Crystal; Symmetry; System; Theory; Remark; Result
RuNiGaAl; Pmmm; Sn substituting for Al, 1/8 substitution; rev-vdW-DF2; -; density of states within about 0.4 eV of the Fermi level 0.379 states/eV per atom
HfNb2Sb; Cmcm; -; hybrid DFT (HSE06); -; density of states within about 0.4 eV of the Fermi level 0.498 states/eV per atom
Ag5In; R32; -; OFR2; -; density of states within about 0.4 eV of the Fermi level 0.288 states/eV per atom
Ge5Si3C6; P1; -; PBEsol+D3(BJ); -; density of states within about 0.4 eV of the Fermi level 0.109 states/eV per atom
BaZnAlSi2; I-4m2; -; HISS; -; density of states within about 0.4 eV of the Fermi level 0.299 states/eV per atom
Sr2PtNSb; P4/mmm; Y substituting for Sr, 1/12 substitution; DFT-PBEsol; -; density of states within about 0.4 eV of the Fermi level 0.348 states/eV per atom
CaZrIr4Si4; P4/mmm; Pt substituting for Ir, 1 in 12; BEEF-vdW; -; density of states within about 0.4 eV of the Fermi level 0.319 states/eV per atom
Ta3MoW2Al2; I4mm; -; optB88-vdW; -; "density of states within about 0.4 eV of the Fermi level 0.765 states/eV per atom; energy of mixing from Ta2WAl and Mo2WAl in the P4/mmm structure 17.66 meV/atom"
HfPtNi4; F-43m; Cu substituting for Pt, 1 in 4; BEEF-vdW; -; density of states within about 0.4 eV of the Fermi level 1.126 states/eV per atom
Ni2Ge; P63/mmc; -; HSE12s; -; density of states within about 0.4 eV of the Fermi level 0.372 states/eV per atom
VRu2Zn; Fm-3m; neutral Zn antisite on the vanadium site, 32-atom simulation cell; N12; -; density of states within about 0.4 eV of the Fermi level 0.864 states/eV per atom
shandite-type Pd3Pb2Se2; -; Sb substituting for Pb (6-fold site), 1/8 substitution; DFT-PBEsol; -; density of states within about 0.4 eV of the Fermi level 0.388 states/eV per atom
BaYZn2Ge2; P63/mmc; neutral Y vacancy, 36-atom simulation cell; DFT-PBEsol; -; density of states within about 0.4 eV of the Fermi level 0.421 states/eV per atom
AuAg2In; P-3m1; neutral In antisite on the Au site, 36-atom simulation cell; r2SCAN+SOC; doubtful; density of states within about 0.4 eV of the Fermi level 0.314 states/eV per atom
ZrFe4Al8; C2/m; -; DFT (r2SCAN); -; "density of states within about 0.4 eV of the Fermi level 0.442 states/eV per atom; spin polarisation near the Fermi level -23.72 %; largest spin moment on one atom 1.909 μB"
Sr2Ru2As2N; C2/m; P substituting for As, 1/8 substitution; rev-vdW-DF2; -; density of states within about 0.4 eV of the Fermi level 0.498 states/eV per atom
ScCoPdZn; F-43m; neutral Sc antisite on the Zn site, 32-atom simulation cell; DFT (r2SCAN); -; density of states within about 0.4 eV of the Fermi level 0.500 states/eV per atom
MgSc2Sn; P4/mmm; neutral B interstitial defect, 32-atom simulation cell; hybrid DFT (HSE06); -; density of states within about 0.4 eV of the Fermi level 0.670 states/eV per atom
Sc4Ga2CN; P-3m1; neutral Ga-on-Sc antisite (next to 3 N), 32-atom cell; DFT (r2SCAN); -; density of states within about 0.4 eV of the Fermi level 0.369 states/eV per atom
Ti5Sb3; I4/mcm; -; DFT-PBEsol; -; density of states within about 0.4 eV of the Fermi level 1.000 states/eV per atom
MgRhPdZn; F-43m; In substituting for Mg, 1/8 substitution; DFT-PBEsol; doubtful; density of states within about 0.4 eV of the Fermi level 0.255 states/eV per atom
NiCu5Al2; P4/mmm; neutral Cu antisite on the Al site (next to 8 Cu and 4 Ni), 32-atom simulation cell; WC; -; density of states within about 0.4 eV of the Fermi level 0.379 states/eV per atom
Ti3MoCu2; P4/mmm; -; vdW-DF3-opt2; -; density of states within about 0.4 eV of the Fermi level 1.110 states/eV per atom
Hf3Zr6N; Cmc21; -; TM; -; density of states within about 0.4 eV of the Fermi level 0.819 states/eV per atom